Formula  Space group  Case  Functional  Remark  Result
selenium disulfide  C2, #5  +1.5% uniaxial strain along [010]  r2SCAN+D3(BJ)  -  calculated direct gap E_g,dir 2.101 eV
Ag₂Rh  I4/mmm, #139  -  HSEsol  -  density of states within about 0.2 eV of the Fermi energy 0.392 states/eV per atom; spin polarization ratio near the Fermi energy -35.09 %; maximum spin magnetic moment on a single atom 1.183 Bohr magnetons
Cd5HgSe6  P31m  -  mBEEF  doubtful: it includes the strain energy of another functional's geometry  formation enthalpy -0.6 eV per atom
In₅AgLa  P4/mmm, #123  -  PET-OMAD-S (machine-learned potential)  -  V/N 25 Å³/atom
gallium vanadate  Cmcm, #63  -  HSE06 hybrid DFT  -  calculated bandgap 4.7 eV
TiMo2SiC4  P3m1  -  r2SCAN meta-GGA  -  density of states within about 0.2 eV of the Fermi energy 0.333 states/eV per atom
CuPd₂Zn  Fm3̄m, #225  +1.6% biaxial strain in the (110) plane, other dimensions held  r2SCAN+SOC  -  density of states within about 0.2 eV of the Fermi energy 0.170 states/eV per atom; average band velocity magnitude at E_F 9.837 10⁵ m/s; E(ε) − E(0) 7.897 meV/atom; mean in-plane stress σ_∥ (positive = tensile) 5.584 GPa
BiYMn₂O₆  R3, #146  -  PBEsol+U  -  maximum spin magnetic moment on a single atom 4.146 Bohr magnetons